Computed values

formula, case, theory, remark, ΔE‡ relative to the separated reactants [eV], activation barrier from the adsorbed state [eV], "transition-state energy difference between the inhibited and uninhibited surfaces (inhibited − uninhibited, each at its best site) [eV]", E(adsorbed products) − E(separated reactants) [eV]
clean ruthenium (0001) surface, "reaction Ru(tmm)(CO)3 → C7H5O3Ru* + H* (by C-H scission; Ru(tmm)(CO)3 = tricarbonyl(trimethylenemethane)ruthenium) at a full inhibitor layer of 1,3-diisopropylimidazol-2-ylidene (bound by IiPr → C9H15N2* + ½ H2; 1.9 per nm²), surface cell area 1.57 nm²", rev-vdW-DF2//r²SCAN+rVV10, "not checked against measurements; the inhibitors move aside, over an unknown barrier", 0.66, 1.04, 3.70, 0.02